- 3C-silicon carbide, silicon-site sodium, neutral, 3 unpaired electrons: PBEsol (remark: from a small supercell, whose images affect the defect strongly) distance from Na to C (the 4 nearest C) 2.20 Å, stretching force constant between Na and C (the 4 nearest C) 5.2 eV/Å²